compound, symmetry, theory, atomic volume [Å³ per atom]
TaV3O6, "R3, No. 146", r2SCAN+U, 11
Ca4ZnO5, "I4, No. 79", HSE06, 13
BaMn4Cl12, "Im-3, No. 204", r2SCAN+U+rVV10, 24
K2Mg3SiP4, "Ibam, No. 72", r2SCAN, 24
BaAlBO4, "Cm, No. 8", HSE06, 14
ScAsO3, Pnma, HSE06, 12
ScGe2, "Cmcm, No. 63", LDA, 17
AgPtO2, P2/m, r2SCAN, 14